According to r2SCAN, Zr<sub>2</sub>Fe<sub>3</sub>Ge (space group P6<sub>3</sub>/mmc) has a computed E<sub>gap</sub> of 0.00 eV.
At the HSE06 level, AgAlGeTe<sub>4</sub> (space group I-4) shows a computed minimum direct band gap of 1.73 eV and a computed E<sub>gap</sub> with SO coupling of 0.96 eV.